## Fm-3m Ac(100) on R-3m Ca2AsI(10-14)
r²SCAN+rVV10 results
shortest distance across: 3.15 Å
interface dipole: 0.205 eV